{"compound": "cubic gallium arsenide", "system": "Ga_As center, charge +1, spin 3/2, about Td symmetry, nucleus: As with 4 Ga at 2.45 to 2.46 Å, 6.94 Å from the atom with the most spin, mean of 12 alike", "method": "r2SCAN on HSE06 geometries", "remark": "the ground state is unsure; the isotropic part lacks core polarization; in a test radical the isotropic part was over 25% off the all-electron value", "isotropic ⁷⁵As hyperfine coupling a [MHz]": -0.12, "axial ⁷⁵As hyperfine coupling b (A∥ = a + 2b) [MHz]": 0.65}